Computed values

Formula; Case; Functional; Energy cost of deforming the surface to its adsorbed geometry [eV]; Adsorbate strain energy (distortion/interaction analysis) [eV]; Interaction energy between the distorted adsorbate and distorted surface [eV]; Change in nonlocal dispersion energy on adsorption [eV]
SiMe3Cl adsorbed on α-cristobalite SiO2(101) with 4.9 single silanols per nm²; coverage 0.61 per nm², intact; r2SCAN+rVV10; 0.18; 0.04; -0.79; -0.28